First-principles data

With rVV10, we obtain for C22H18O2 [P-1] (at 0.5 GPa) (remark: without LO-TO splitting) a highest phonon wavenumber at q = 0 (without LO–TO splitting) of 3151 cm-1.